Computed values

| compound | symmetry | case | method | remark | result |
|---|---|---|---|---|---|
| gaseous AlF2 | - | name: aluminium difluoride | binary-encounter-Bethe (BEB) theory on G0W0 levels//ωB97X-D3(BJ) | not checked against measurements | total electron-impact ionization cross section at 70 eV 4.81 Å²; total electron-impact ionization cross section at 100 eV 4.94 Å²; total electron-impact ionization cross section at 200 eV 4.29 Å²; total electron-impact ionization cross section at 500 eV 2.74 Å²; total electron-impact ionization cross section at 1000 eV 1.72 Å² |
| hexagonal La2O3 | P-3m1 | germanium incorporated on the lanthanum sublattice neighboring silicon incorporated on the lanthanum sublattice (Ge_La–Si_La), lowest-energy configuration for each charge state | HSE | not checked against measurements | relaxation volume (charge 0) -5.7 Å³; slope of the formation energy with tensile biaxial strain in the (001) plane (charge 0) 337 meV/%; slope of the formation energy with tensile strain under uniaxial stress along [100] (charge 0, minimum over orientations) 22 meV/%; slope of the formation energy with tensile strain under uniaxial stress along [100] (charge 0, maximum over orientations) 75 meV/% |
| reaction Ir(EtCp)(chd)* + O* → Ir(EtCp)* + cyclo[CH(O)CHCH2CH2CHCH]* on Ir(100) | - | chd: 1,3-cyclohexadiene | harmonic transition-state theory on RPBE//rev-vdW-DF2 | an adsorbed state has a lower form, perhaps behind a barrier; the path may rise further; only an estimate, as no saddle converged | log10 of the forward rate constant in s⁻¹ (200 °C, per site at unit coverages) -8.3; log10 of the forward rate constant in s⁻¹ (300 °C, per site at unit coverages) -4.8; log10 of the forward rate constant in s⁻¹ (400 °C, per site at unit coverages) -2.3 |
| one C atom on free-standing monolayer h-BN with a four-atom hole (one B and its three neighbours) | - | at the transition state for passing through | r2SCAN+rVV10 | bonds of the sheet break open; the top is no saddle, but the path's highest minimum | net spin moment 2 μB |
| surface step MoCl5* + Si* → MoCl4* + SiCl* on an Mo(321) slab carrying 5.4 preadsorbed Si atoms per nm² | - | slab area 1.11 × 10⁻¹⁴ cm² per cell | harmonic transition-state theory on optB88-vdW//rev-vdW-DF2 | the same calculation in rev-vdW-DF2 missed its lab check on clean surfaces' barriers; an adsorbed state may be short-lived; it may split as it lands; a lower minimum lies just before the saddle; may be too fast, as any rise to the separated fragments isn't counted | log10 of the forward rate constant in s⁻¹ (200 °C, per site at unit coverages) 12.7; log10 of the forward rate constant in s⁻¹ (300 °C, per site at unit coverages) 12.6; log10 of the forward rate constant in s⁻¹ (400 °C, per site at unit coverages) 12.6 |
| a Si dangling bond (backed by two Si and one O) near the interface of HfO2 on Si(001) | - | 0.4 Å into the Si from interface 1, the upper (001) face of Si against HfO2, total charge 0, reaction: Si-H + H2O → Si-OH + H2 | r²SCAN | one path at one site in one model; more than one step, with one saddle converged; the reactants have a lower arrangement; the start differs between HSE06 and r2SCAN; only H's modes are counted, with one too many at the saddle; not checked against measurements | zero-point correction to the forward barrier (with hydrogen) -0.142 eV; zero-point correction to the forward barrier (with deuterium) -0.100 eV; zero-point correction to the reverse barrier (with hydrogen) 0.019 eV; zero-point correction to the reverse barrier (with deuterium) 0.014 eV; zero-point correction to the reaction energy (with hydrogen) -0.162 eV; zero-point correction to the reaction energy (with deuterium) -0.114 eV |
| Mo(CO)6 adsorbed on bare β-Si3N4(0001) | - | coverage 0.67 per nm², intact | RPBE-D3//r2SCAN+rVV10 | not checked against measurements; the surface is metastable, as it has a lower form; at best metastable, as a reacted form is lower in r2SCAN+rVV10 | adsorption energy (negative if bound) -3.95 eV |
| GaF3(01-12) with a single GaF3 unit added | - | reaction Ga* + F* + CH3OH(g) → Ga(OCH3)* + HF(g) at the added Ga atom (originally bonded to 6 F), periodic surface cell, 2.01 nm² in area | HSE06-D3(BJ)//r2SCAN+rVV10 | not checked against measurements; a state may be metastable | reaction energy of the ligand's uptake -0.42 eV |